First-principles data

When dissolved Hf in Ta$_2$C (P$\bar{3}$m1) (rich limits set by the pure elements or spontaneous vacancies, ignoring other compounds) is calculated with DFT-r2SCAN (remark: this method missed its lab check), the equilibrium E$_a$ for Ta-vacancy-assisted diffusion from the ground-state site, Ta-rich is 8.76 eV and the Q (V_Ta mechanism, equilibrium, C-rich, from the most stable site) is 7.66 eV.